r2SCAN run on rhombohedral CaLa2SiO6 (R-3) finished: elastic constant C13 = 104.3 GPa, elastic constant C33 = 267.7 GPa, elastic constant C44 = 57.49 GPa, Poisson's ratio (Hill average) = 0.325, longitudinal speed of sound in a polycrystal = 6.391 km/s, transverse speed of sound in a polycrystal = 3.256 km/s
PET-MAD-S 1.6 (machine-learned potential) run on tetragonal TiAgGe2 (P4/nmm) finished: elastic constant C44 = 45.72 GPa, Poisson's ratio (Hill average) = 0.351, longitudinal speed of sound in a polycrystal = 4.492 km/s, transverse speed of sound in a polycrystal = 2.152 km/s, elastic Debye temperature = 282.5 K
HSE06 run on tetragonal Lu2Pd3ZnSi4 (P-4m2) finished: elastic constant C44 = 52.92 GPa, Poisson's ratio (Hill average) = 0.352, longitudinal speed of sound in a polycrystal = 4.765 km/s, transverse speed of sound in a polycrystal = 2.275 km/s, elastic Debye temperature = 298.4 K
GW (G₀W₀@PBEsol) run on monoclinic InBrF (C2/m) finished: calculated band gap = 3.53 eV
HSE06 run on monoclinic Sc3Au2Zn2Ge2 (Cm) finished: formation energy = -0.66 eV per atom
PET-OMat-S (machine-learned potential) run on trigonal ScHfTaO6 (P-31c), -2.25% biaxial strain in the (0001) plane finished: volume = 12.1 Å³ per atom
PBEsol run on trigonal Cd3HgSSe3 (P3m1) finished: bulk modulus = 54 GPa
PBEsol+D3(BJ) run on trigonal KMgBiI6 (P312), at 3 GPa finished: volume = 35.0 Å³ per atom
rVV10 run on triclinic C6H4F4Br2N2 (P-1) finished: formation energy = -0.52 eV per atom
r2SCAN run on orthorhombic Cd4LaZn (Pmma), on the lattice of Mg4LaZn finished: density of states within about 0.4 eV of the Fermi level = 0.372 states/eV per atom
HSEsol run on monoclinic Ga2Al2PSb3 (C2), on the lattice of Ga2Al2AsSb3 finished: calculated band gap = 1.29 eV
RPA@r²SCAN run on rhombohedral BaSrSbBr (R3m) finished: formation energy = -1.74 eV per atom
MACE-MPA-0 (machine-learned potential) run on monoclinic Co2PdNi3 (P2/m) finished: formation energy = 0.05 eV per atom
HSE06 run on rhombohedral V4WC4P (R-3m) finished: lowest optical phonon at the zone centre (negative if imaginary) = 75.58 cm⁻¹
LAK run on tetragonal SrRhIrGe2 (I-4m2) finished: calculated band gap = 0.00 eV
r2SCAN run on monoclinic TaMo (C2/m) finished: formation energy = -0.17 eV per atom